Calculated properties

With DFT-PBEsol, we obtain for HfW2Sn (space group P2_1/m) a mean distance d_avg of the 14 nearest atoms from the W site of 2.990 Å.